DFT results

formula	space group	case	functional	calculated minimum vertical gap between the valence and conduction bands [eV]	measured
SrMgF₄	P2₁	at the r2SCAN geometry	r²SCAN0	10.34	-
ferruccite (NaBF₄)	-	-	BEEF-vdW	8.06	-
BaZnP₂O₇	P1̄	-	PBE0	7.21	-
LiClO₄	Pnma	-	vdW-DF3-opt2	5.87	-
KH₃Se₂O₆	Pbcn	based on the r²SCAN-rVV10 crystal structure	r²SCAN0	7.13	optical gap = 4.9 eV (single crystal, 298 K, approximate value, optical absorption edge)
RbY(TeO₃)₂	Pnma	-	r²SCANh	4.23	-
BaHgS₂	Pmc2₁	based on the r²SCAN-rVV10 crystal structure	HSE06 with spin-orbit coupling	2.01	-
K2NiF4-type Ba₂ZrS₄	-	based on the r²SCAN-rVV10 crystal structure	HSE06	1.52	-